Computed values

At the r²SCAN level, ScAlSi₂ (P3̄m1) (remark: without LO-TO splitting) shows a maximum zone-center phonon frequency (no LO-TO splitting) of 431 cm-1.

At the LDA level, MnPtCu₂ (P4/mmm) (at 5 GPa) shows a magnetic moment of 1.1 μB per atom.

At the BLYP level, Sr₂In₂Se₅ (Ima2) (remark: doubtful: it includes the strain energy of another functional's geometry) shows a heat of formation of -1.2 eV/atom.

According to PET-OMAD-S (machine-learned potential), CuW₃ (Immm) has a V/N of 15 Å³ per atom.

At the HSE level, Ta2VO6 (P42/mnm) (+2% biaxial strain in the (100) plane, other dimensions held) (remark: not the ground state) shows a calculated band gap of 1.4 eV.

At the HSE level, LaCuF₆ (R3̄m) (on the lattice of AcCuF6) shows a mean nearest-neighbor separation of 1.990 Å and an average distance from the La site to its 12 nearest neighbors of 2.675 Å.

According to SevenNet-0 (machine-learned potential), Li₆PO₅I (F4̄3m) has a longitudinal wave velocity of the polycrystalline aggregate of 5.465 km s⁻¹, a shear sound speed (polycrystalline) of 3.097 km s⁻¹ and an elastic-constant Debye temperature TD of 447.3 K.

At the r²SCAN level, HfSn₂ZrS₈ (C2/m) shows an effective mass of electrons of 0.25 m0.

According to vdW-DF, Ni₃Li (I4/mmm) has a magnetic moment of 0.3 μB per atom.

At the HSE06+D3(BJ) level, C₄H₆As₁₀ (P2₁/c) (at 0.5 GPa) shows a calculated band gap of 0.6 eV.

At the GGA-PBEsol level, Zr₃Te₂ (I4/mmm) (+3% biaxial strain in the (001) plane) shows an electronic density of states near the Fermi level (within about 0.2 eV) of 0.592 states/eV per atom.

At the HSEsol level, In₄Al₂P₅As (P3m1) shows a calculated band gap of 1.5 eV.

At the TASK level, RaN2 (C2/c) (+0.75% biaxial strain in the (010) plane) shows an electronic density of states near the Fermi level (within about 0.2 eV) of 0.606 states/eV per atom.

At the PET-OMat-S (machine-learned potential) level, NbNi3Ge2 (P63/mmc) shows a heat of formation of -0.3 eV/atom.

At the GGA-PBEsol level, HfCrIr₆ (P4/mmm) shows an electronic density of states near the Fermi level (within about 0.2 eV) of 0.672 states/eV per atom, a spin polarization P close to the Fermi level of 24.92 %, a maximum local spin moment of 0.864 Bohr magnetons, an element-resolved orbital moment for the most magnetic element of 0.018 Bohr magnetons, a G_VRH of 199.2 GPa and an E_Hill of 496.2 GPa.

According to MACE-MPA-0 (machine-learned potential), In₃B₂PAs₄ (Imm2) has a softest optical mode frequency at q = 0 (negative if unstable) of 25.44 cm-1.

According to GGA-PBEsol, Rb₂PbTe₂ (Ibam) (+1.5% biaxial strain in the (001) plane) has a directionally averaged hole effective mass (harmonic mean) of 1.692 m0, a total energy per atom referenced to zero strain of 1.652 meV per atom and an average of the two in-plane principal stresses (tension taken as positive) of 0.388 GPa.

According to GGA-PBEsol, PtPdNi₂SiGe₃ (Pm) has an electronic density of states near the Fermi level (within about 0.2 eV) of 0.322 states/eV per atom.

At the r²SCAN level, Na3AuS2 (R32) (on the lattice of Ag3AuS2) shows an effective mass of electrons of 0.62 m0.

According to Hartree-Fock, Sn₂BiSbTe₅ (P1) (P1 order with 33% unlike pairs) (remark: doubtful: it includes the strain energy of another functional's geometry) has a total-energy difference E − E(ordered Cm) of 20.80 meV per atom.

According to Stillinger-Weber (force field), HgZnSe2 (Cm) (-1.5% uniaxial strain along [11-20]) has a total energy per atom referenced to zero strain of 1.288 meV per atom and a uniaxial stress σ (positive in tension) of -1.073 GPa.

At the GW (G0W0@r2SCAN) level, CaCr₂S₄ (P2/m) (spins up-up-down) shows a calculated band gap of 2.1 eV.

At the MACE-MPA-0 (machine-learned potential) level, Hg₂Cd₂S₃Te (P4mm) shows a bulk elastic modulus of 49 GPa.

According to PET-MAD-S 1.6 (machine-learned potential), BeZn₃TeS₃ (Imm2) (Cm order with 42% unlike pairs) has a heat of formation of -0.9 eV/atom.

At the MACE-MPA-0 (machine-learned potential) level, ScAgZnAl (F-43m) shows a bulk elastic modulus of 84 GPa.

At the r²SCAN level, CoNi4Fe3 (I4/mmm) (on the lattice of CoPt4Fe3) shows a maximum local spin moment of 3.346 Bohr magnetons.

At the r²SCAN level, Ni₇PtSn₈ (P3̄m1) shows a lattice parameter a of 7.944 Å, a lattice constant c of 5.110 Å, a crystallographic density Dx of 9.250 g cm⁻³ and a mean nearest-neighbor separation of 2.570 Å.

According to PET-OMat-S (machine-learned potential), MoCo5 (Cmmm) has a bulk elastic modulus of 179 GPa.

At the GGA-PBEsol level, NaBe₂Zn₂P₃ (R3m) (R3m order with 50% unlike pairs) shows a heat of formation of -0.2 eV/atom.

According to LDA, AgNi₆Au (P4/mmm) has a calculated band gap of 0.0 eV.

According to r²SCAN, La₂FeAlO₆ (C2/m) (+1% biaxial strain in the (001) plane) has a V/N of 12 Å³ per atom.

At the r²SCAN level, HfTiCu (P4/nmm) (+1.5% biaxial strain in the (110) plane) shows a lattice parameter a of 3.067 Å, a lattice constant c of 10.89 Å, a crystallographic density Dx of 9.400 g cm⁻³, a mean nearest-neighbor separation of 2.718 Å, a shortest Hf nearest-neighbour distance of 2.852 Å and a longest Hf–X distance (X = first-shell neighbor) of 3.457 Å.